Computed values

According to DFT-r2SCAN, FePS [P2_1/c, monoclinic] has an electrons per atom (filled shells, Fe 3d) of 7.0, a band centre from the valence band top (filled shells, Fe 3d) of -1.59 eV, an electrons per atom (filled shells, P 3p) of 3.4, a band centre from the valence band top (filled shells, P 3p) of -3.64 eV, an electrons per atom (filled shells, S 3p) of 4.3 and a band centre from the valence band top (filled shells, S 3p) of -4.89 eV.
At the DFT-HSE06 level, RbNaZrS3 [C2/c, monoclinic] shows a calculated least direct gap of 2.97 eV and a calculated band gap with spin-orbit coupling of 2.89 eV.